DFT results

| Compound | Case | Functional | Remark | Result |
|---|---|---|---|---|
| A-type lanthanum oxide | germanium substituting for lanthanum, net spin moment: 1 μB for charge -2, 0 μB for charge -3 | HSE | one charge is never the lowest (negative U); it has rearranged away from the named sites; such barriers missed their lab check, and real ones can be far lower | classical e⁻ capture barrier (CCD curve crossing, q$_{initial}$ = -2) 0.00 eV; Marcus barrier for conduction-band electron capture by the -2 charge state 0.01 eV |
| H$_2$ on I-precovered Mo(110) (6.2 I/nm²) | surface cell area 1.12 nm² | rev-vdW-DF2 | - | Bader charge on the adsorbate (net) -0.14 e; Δφ on adsorption -0.05 eV; maximum harmonic vibrational wavenumber of the adsorbate 2666 cm⁻¹ |
| amorphous GeO2 | reaction Ge-O + HBr → Ge-Br + H-O of one molecule with one Ge-O bond, at one 1.76 Å bond picked as typical, with the attacked Ge bonded to 4 O, and the leaving O to 2 Ge at an angle of 116° to the bond | r2SCAN+rVV10 | not checked against measurements; a learned potential made the glass | pre-reaction complex (PRC) formation energy from the free gas molecule and the empty glass host -0.06 eV |
| amorphous mixed oxide of indium, gallium and zinc in the atomic proportions 2:3:1 | O atom (bonded to 1 In and 2 Zn; 3.30 Å from the defect) at an O vacancy (charge 0; the missing O was bonded to 1 In, 1 Ga and 2 Zn; nearest metals Ga at 1.3 Å, Zn at 1.8 Å, Zn at 1.9 Å, In at 2.4 Å and In at 3.3 Å) | r²SCAN | such values missed their lab check; a learned potential made the glass | C_Q(¹⁷O) 4.31 MHz; quadrupolar asymmetry 0.63 |